Simulation summary

formula & case & method & remark & result \\
\hline
SiH(NMe2)3 adsorbed on fluorinated β-Ga2O3(010), with 2.9 terminal F and 8.7 bridging F per nm² & undissociated, 0.73 molecules/nm² & r2SCAN+rVV10 in VASP & not checked against measurements; the surface is metastable, as it has a lower form & electronic adsorption energy ΔE$_{ads}$, exothermic negative -2.98 eV \\
hydroxylated HfO$_2$($\bar{1}$11) of the monoclinic phase, with 2.3 terminal and 2.3 bridging OH groups and 2.3 H$_2$O per nm² & reaction O-H* + AlCl3 → O-AlCl2* + HCl (first ligand exchange), computational cell spanning 1.31 nm^2 & transition-state theory on r2SCAN+rVV10 & this method missed its lab check on barriers; other bonds change too; the products lie above the transition state & lg(k/s⁻¹) for passage over the barrier from the adsorbed state at 100 °C 4.9; lg(k/s⁻¹) for passage over the barrier from the adsorbed state at 200 °C 6.6; lg(k/s⁻¹) for passage over the barrier from the adsorbed state at 300 °C 7.7; lg(k/s⁻¹) for passage over the barrier from the adsorbed state at 400 °C 8.4 \\